First-principles data

We ran DFT-PBEsol on Au substituting for Zn in Ca2Mg3Zn [R-3m] (1 in 4) and found that its substitutional energy is -1.1 eV.
When silicon-site palladium (PdSi) in Hf₃Si₂ [P4/mbm, No. 127] (1 of 12 replaced) is calculated with mBEEF (remark: doubtful: it includes the strain energy of another functional's geometry), the substitutional energy is 0.8 eV.
When selenium-site arsenic (AsSe) in BeSe (beryllium selenide) [P3̄m1, No. 164] (1 of 18 replaced) is calculated with MACE-MPA-0+D3(BJ) (machine-learned potential), the substitutional energy is 2.1 eV.
We ran MACE-MPA-0+D3(BJ) (machine-learned potential) on oxygen-site phosphorus (PO) (2-fold site) in CuSiO₃ (copper(II) metasilicate) [Pmma, No. 51] (1 of 18 replaced) (remark: not the ground state) and found that its substitutional energy is 5.0 eV.
When tungsten-site rhenium (ReW) in HfWRuC [P6̄m2, No. 187] (1 of 8 replaced) is calculated with DFT-HSE06, the substitutional energy is 0.4 eV.
We ran DFT-r2SCAN on Rh substituting for Zr (8-fold site) in Zr3GeO8 [I-42m] (1 in 6) and found that its substitutional energy is 11.6 eV.
We ran SevenNet-l3i5 (machine-learned potential) on nickel-site palladium (PdNi) in ZrNi₂Si₂ [I4/mmm, No. 139] (1 of 10 replaced) and found that its substitutional energy is 0.3 eV.
When tellurium-site germanium (GeTe) (3-fold site) in SnSb₂Te₄ [R3̄m, No. 166] (1 of 16 replaced) is calculated with rVV10, the substitutional energy is 1.0 eV.
We ran r2SCAN+SOC on Cd substituting for In in Cu5In [P-62m] (1 in 6) (remark: doubtful: it includes the strain energy of another functional's geometry) and found that its substitutional energy is 0.2 eV.
When calcium-site tantalum (TaCa) (12-fold site) in Ca₃Zn₂Ga₉ [C2/m, No. 12] (1 of 6 replaced) is calculated with DFT-HSE06, the substitutional energy is 3.2 eV.
When palladium-site silver (AgPd) in SrMgPdGe₂ [I4̄m2, No. 119] (1 of 5 replaced) is calculated with MACE-MPA-0 (machine-learned potential), the substitutional energy is 0.8 eV.
We ran r2SCAN+rVV10 on bromine-site selenium (SeBr) in a sheet of CaOBr (1 of 8 replaced) and found that its substitutional energy is 3.0 eV.
When germanium-site zinc (ZnGe) in GeSb₂Te₄ (GST-124) [R3m, No. 160] (1 of 4 replaced) is calculated with r2SCAN+rVV10, the substitutional energy is -0.6 eV.
We ran DFT-r2SCAN on titanium-site vanadium (site 1 of 3) in TaTi₅C₄Si₂ [P3̄m1, No. 164] (1 of 20 replaced) and found that its substitutional energy is 0.6 eV.
When bismuth-site antimony (SbBi) in SrBiNO₅ [P1, No. 1] (1 of 4 replaced) is calculated with PBEsol+D3(BJ) (remark: doubtful: it includes the strain energy of another functional's geometry), the substitutional energy is -0.3 eV.
When zinc-site aluminum (AlZn) in Cr₄ZnC₂P [P6̄m2, No. 187] (1 of 4 replaced) is calculated with DFT-r2SCAN (remark: doubtful: the cells may be in different spin or electronic states, so their differences needn't come from the stated change), the substitutional energy is -2.3 eV.
We ran DFT-PBEsol on antimony-site germanium (GeSb) (site 4 of 4) in In₅Al₃As₄Sb₄ [R3m, No. 160] (1 of 12 replaced) (remark: doubtful: it relaxed to a cell whose proportions differ from the given one's by over 8%) and found that its substitutional energy is 0.6 eV.
When gallium-site antimony (SbGa) in SC16 gallium monoarsenide (1 of 32 replaced) is calculated with MACE-MPA-0 (machine-learned potential), the substitutional energy is 0.7 eV.
We ran r2SCAN+D4 on silicon-site lithium (LiSi) (site 2 of 2) in moganite (silicon(IV) oxide) (1 of 18 replaced) and found that its substitutional energy is 11.2 eV.
When boron-site gold (AuB) in cubic boron monoarsenide (1 of 27 replaced) is calculated with DFT-r2SCAN, the substitutional energy is 3.6 eV.
When tin-site bismuth (BiSn) (3-fold site) in Sn₂Ge₄SeTe₅ [P3m1, No. 156] (1 of 6 replaced) is calculated with DFT-PBEsol, the substitutional energy is 0.7 eV.
We ran DFT-PBEsol on indium-site cadmium (CdIn) (site 3 of 3) in Ca₂In₈Ga [Cmmm, No. 65] (1 of 24 replaced) and found that its substitutional energy is 0.0 eV.
When Cr substituting for Ti in L12 TiIr3 [Pm-3m] (1 in 8) is calculated with r2SCAN+rVV10, the substitutional energy is 2.4 eV.
When manganese-site tantalum (TaMn) (site 1 of 2) in ZnMnSiO₅ [P1̄, No. 2] (1 of 4 replaced) is calculated with r2SCAN+rVV10 (remark: not the ground state; doubtful: it includes the strain energy of another functional's geometry), the substitutional energy is -3.8 eV.